DFT (PBEsol) predicts that the (100) surface of Cd3Hg2Te5 (I-4m2) (4.6 Å film) has a VBM depth below vacuum of 5.2 eV. PBE+D3(BJ) gives a sheet of InGaSSe (R3m) (2 layers) (remark: doubtful) an electron affinity χ of 4.9 eV. PBE+D3(BJ) gives a 2D form of BiAsSe2Te (No. 160) (1 layer) an orientationally averaged effective hole mass (harmonic average) of 0.654 m0. rSCAN gives BaCaGa8 (No. 65) a near-Fermi-level density of states (DOS, window half-width ≈ 0.4 eV) of 0.247 states/eV per atom. r2SCAN meta-GGA gives the (11-20) surface of Nb4C3 (R-3m) (7.8 Å film) an electron work function of 3.6 eV. DFT (PBE) predicts that TiHfCN (No. 123) has a volume per atom of 11 Å³ per atom. WC predicts that a 2D form of Ge4H (with Cl for the outermost H) has a VBM depth below vacuum of 5.5 eV. DFT (PBEsol) gives a (11-20) film of LiGaSe2 (about 8 Å thick (on the ordered crystal's own axes), with Te for the outermost Se) a VBM depth below vacuum of 5.7 eV. DFT (PBE) predicts that a 2D form of Ga2SeS has a lattice parameter along the a axis of 3.731 Å, a length of lattice vector b of 6.445 Å and a thickness between the outermost atoms of 4.933 Å. PET-OMAD-S (machine-learned potential) gives In3Al2As5 (No. 44) a θD from the mean sound velocity of 267.1 K. DFT (PBEsol) gives a (100)-oriented C11b Cr2Al surface (No. 139) (5.8 Å film) (remark: doubtful) a mean NN distance of 2.292 Å, a film thickness t from the outermost nuclear positions of 4.784 Å and a shortest interatomic distance of 2.157 Å. PBEsol0 predicts that a neutral Sn antisite on the Ge site (Sn_Ge) in SnGeO2 (No. 129) (32-atom cell) has a computed widest band gap in the vicinity of the Fermi level of 1.921 eV and a computed highest occupied to lowest unoccupied eigenvalue gap of 1.921 eV.